Simulation summary

According to HISS, the (001) surface of Mg2Si (Pnma) (16.0 Å film) has a calculated band gap E_g of 0.00 eV. As measured, bulk Mg2Si (antifluorite, Fm-3m) has a band gap of 0.77 eV (0 K).
At the PBEsol level, the point defect Hg_Al in AgAlTe2 (I-42d) (1 in 8) shows an energy of substitution of 1.25 eV.
According to r²SCAN+SOC, InAl3PAs3 (R3m) (remark: doubtful: it includes the strain energy of another functional's geometry) has an E_f of -0.57 eV atom⁻¹.
According to HSE06+D3(BJ), Hf3ZrSe3Te5 (P3m1) has a near-Fermi-level density of states (DOS, window half-width ≈ 0.4 eV) of 0.108 states/eV per atom.
At the r²SCAN level, the point defect Vac_V^{×} in Nb7V (I4/mmm) (32-atom cell) shows a maximum host-atom displacement of 0.069 Å.
At the r²SCAN level, the (101) surface of KTlSe2 (I4/mcm) (13.2 Å film) shows an E_vac − E_VBM of 5.15 eV.
At the r²SCAN+D4 level, AgIBr2(100) (C2/m) (11.0 Å film) shows an EA of 5.03 eV.
According to PBEsol, the point defect Cd_Mg in Mg2In9Ga (P4/mmm) (1 in 4) has an energy of substitution of 0.38 eV.
According to LDA, Ti2Ni3Cu(11-20) (P-3m1) (4.1 Å film) has a surface energy σ of 2.18 J/m^2.
At the DD-PBE0 level, ZrSn2O6 (P-31m) shows a calculated largest energy gap near the Fermi level of 5.566 eV and a calculated ε(lowest unoccupied) − ε(highest occupied) of 5.566 eV.
At the MACE-MPA-0 (machine-learned potential) level, In3Bi3Te2Se4 (P1) shows a V/N of 32.5 Å3/atom.
At the r²SCAN+rVV10 level, the point defect V_Rb^{×} (10-fold site) in Rb2As3 (Fmmm) (30-atom cell, As-rich) (remark: doubtful: it includes the strain energy of another functional's geometry) shows an E_form of 1.06 eV.
At the optB88-vdW level, BaCa3Pd(10-10) (P6_3/mmc) (7.0 Å film) (remark: doubtful) shows a near-Fermi-level density of states (DOS, window half-width ≈ 0.2 eV) of 0.691 states/eV per atom.
According to GW (G0W0 from PBEsol), In2SnSe(110) (I-42d) (9.0 Å film) has a calculated minimum direct band gap of 1.217 eV.
According to HSE06, In2GaPSb2 (P3m1) has a calculated ε(lowest unoccupied) − ε(highest occupied) of 0.064 eV.
According to HSE06, the (11-20) surface of KLuO2 (P63/mmc) (8.4 Å film) has an EA of 0.87 eV.
According to r²SCAN+SOC, Au substituting for Ta in alpha-Ta2C (P-3m1) (1 in 18) has an energy of substitution of 3.56 eV.
At the HSEsol+SOC level, the (001) surface of ScBi3S6 (P21/m) (11.0 Å film) (remark: doubtful: it includes the strain energy of another functional's geometry) shows a surface energy σ of 0.22 J/m^2.
At the r²SCAN level, PtNi5Al6(010) (Cmmm) (12.3 Å film) shows a surface energy σ of 1.75 J/m^2.
According to mBEEF, In6GaSn2 (C2/m) (remark: doubtful) has a near-Fermi-level density of states (DOS, window half-width ≈ 0.2 eV) of 0.390 states/eV per atom.
According to r²SCAN+D3(BJ), the point defect Cl_S (site 6 of 7) in W2V2S7Se (P3m1) (1 in 21) has a near-Fermi-level density of states (DOS, window half-width ≈ 0.4 eV) of 0.194 states/eV per atom, a DOS spin polarization near E_F of -59.04 %, a total spin magnetic moment of the cell of 4.969 μ_B and a maximum atom-resolved spin moment of 1.050 μ_B.
At the r²SCAN+D3(BJ)-ATM+SOC level, the (010) surface of Lu2S2Te (Immm) (7.8 Å film) shows an EA of 3.36 eV.
At the GAM level, the point defect Bi_Sn in Ti5Sn3 (P6_3/mcm) (1 in 12) (remark: doubtful: it includes the strain energy of another functional's geometry) shows an energy of substitution of 1.06 eV.
According to PBEsol, the point defect V_N^{×} (site 1 of 2) in Al3NAsSb (Cm) (36-atom cell) has an average displacement of first-nearest-neighbor atoms away from the defect site of -0.058 Å and a maximum host-atom displacement of 0.791 Å.